DFT results

| Formula | Space group | Case | Method | Shear sound speed (polycrystalline) [km/s] | Debye temperature (elastic) [K] |
|---|---|---|---|---|---|
| B3N2As | I-4m2 | -0.8% biaxial strain in the (001) plane | DFT (PBEsol) | 6.980 | 1143 |
| AlB2P3 | #44 | - | DFT (PBE) | 5.877 | 793.5 |